Computed values

[r2SCAN+rVV10] C5H12ClNO2 (space group P21, #4): vibrational free energy (50 K) = 233 meV/atom, vibrational free energy (100 K) = 231 meV/atom, vibrational free energy (200 K) = 225 meV/atom, vibrational free energy (298 K) = 216 meV/atom, vibrational free energy (600 K) = 170 meV/atom, vibrational free energy (1000 K) = 74 meV/atom